First-principles data

[r2SCAN+rVV10] Bi17Te2 (R-3m): average interband ε2 from 800 to 2500 nm = 52.2, ⟨σ_abs⟩/V over the 700–1350 nm band for a small sphere in H₂O = 1.9 μm² per μm³, ⟨σ_abs⟩/V over the 400–700 nm band for a small sphere in H₂O = 7.4 μm² per μm³